r2SCAN meta-GGA gives C on O's site in HfO2 (Pca21) (on the O site with 4 Hf neighbours at a mean 2.18 Å, net spin 1 μB at charge +3 and 0 μB at charge +2) (remark: it has rearranged away from the named sites) a mass-weighted displacement ΔQ between the charge states (+3/+2) of 2.93 amu^½ Å and a largest displacement of an atom between the charge states (+3/+2) of 0.17 Å. r2SCAN+rVV10 + harmonic transition-state theory on rescaled r2SCAN geometries and vibrations predicts that diffusion of interstitial N in dimolybdenum carbide (Pbcn, No. 60) (N on the C site with that atom kicked out in the ground state, along the fastest diffusion direction, [001]) (remark: not checked against measurements; the lowest interstitial has a host atom off its site, which may take a high barrier to reach; in the undisturbed crystal it would dissolve less, bind to vacancies more strongly and perhaps move faster; one saddle of the network is mostly a move of host atoms, with an assumed prefactor; most of the impurity would be trapped at vacancies, so a measured diffusivity would be lower; reaching this path from the most stable site may cost more) has a log10 of the diffusivity in m²/s (100 °C) of -27.5, a log10 of the diffusivity in m²/s (400 °C) of -18.1, a log10 of the diffusivity in m²/s (800 °C) of -13.8, an activation energy of diffusion (Arrhenius slope at 400 °C) of 1.55 eV and a log10 of the diffusion prefactor D0 in m²/s (400 °C) of -6.5. LAK on r2SCAN geometries predicts that a Zn atom (bonded to 5 O; 3.65 Å from the defect) at interstitial H (charge -1; as H on metal; nearest metals Zn at 1.7 Å, Zn at 1.8 Å, Zn at 2.9 Å, Zn at 2.9 Å and In at 3.1 Å) in amorphous In-Ga-Zn-O (In:Ga:Zn = 5:1:6) (remark: such values missed their lab check; a learned potential made the glass; usually not the lowest form at this charge; the sign means little, as η is near 1) has a quadrupole coupling C_Q of ⁶⁷Zn of 22.8 MHz. r2SCAN meta-GGA predicts that an O atom (bonded to 3 In and 1 Ga; 3.06 Å from the defect) at interstitial H (charge +1; as a hydroxyl; nearest metals Ga at 2.5 Å, In at 2.6 Å, Ga at 2.7 Å, Ga at 2.8 Å and In at 3.2 Å) in amorphous InGaO_x (In/Ga = 1/2) (remark: such values missed their lab check; a learned potential made the glass) has a quadrupole coupling C_Q of ¹⁷O of 1.59 MHz and a field-gradient asymmetry η of 0.73. HSE06 (relaxed in HSE06) gives hydrogen-occupied oxygen vacancy (one H) in a-In-Hf-Zn-O, metal atomic ratio In:Hf:Zn = 3:1:2 (remark: a learned potential made the glass; not checked against measurements; the RPA puts such levels lower in energy; some of its traps are shallow in r2SCAN, and may ionise in a larger cell; at some sites another trap is over 1 eV lower) a standard deviation over sites of the transition level (+1/-1) of 0.36 eV and a standard deviation over sites of the transition level (+1/-1, after any downhill hop at each charge) of 0.31 eV. HSE06 on r2SCAN+rVV10 geometries gives ZrSSe stacked AbC AcB on a SnS$_2$ layer, its S side down and Se side up (S-Zr-Se) (bottom-up stacking notation, uppercase anions, strained into a commensurate 1×1 cell) (remark: not checked against measurements) a calculated band gap of 1.20 eV. DFT (PBEsol) predicts that a supported Al_6 cluster on bare TaC(100) (prior to any reaction with the substrate) (remark: the same calculation in r2SCAN+rVV10 missed its lab check) has an energy of the heaped or upright form less the flat-lying form of 0.16 eV. rev-vdW-DF2 gives the reaction Cu(hfac)2* → Cu(hfac)* + hfac* on Al-terminated θ-CuAl2(001) precovered with 10.9 H per nm² (1.83 nm² cell, hfac: hexafluoroacetylacetonate) (remark: this method missed its lab check on clean surfaces' barriers; the surface itself rearranges; the layer rearranges into a higher form than its reference, and a lower one may exist; it may split as it lands; the saddle has no imaginary mode on a rigid slab) an activation barrier from the adsorbed reactant of 0.05 eV.